compound; system; method; net spin on all the Al atoms [electrons]; net spin on all the O atoms [electrons]; net spin on all the Y atoms [electrons]; net spin on all the Zr atoms [electrons]
sapphire (Al₂O₃); zirconium substituting for aluminum neighboring yttrium substituting for aluminum (Zr(Al)–Y(Al)), Q = -1, S = 1, ~C1; DD-PBE0 on HSE06 geometries; 0.06; 0.53; 0.30; 1.11